First-principles data

amorphous InGaZnO4, In atom (bonded to 5 O; 3.76 Å from the defect) at an O vacancy (charge +2; the missing O was bonded to 1 In, 1 Ga and 1 Zn; nearest metals In at 1.7 Å, Zn at 2.1 Å, Zn at 3.0 Å, Ga at 3.1 Å and Ga at 3.4 Å) by HSE06 on r2SCAN geometries (remark: such values missed their lab check, which had only other elements; a learned potential made the glass; includes a lasting rearrangement of the glass) -> quadrupole coupling C_Q of ¹¹⁵In 211 MHz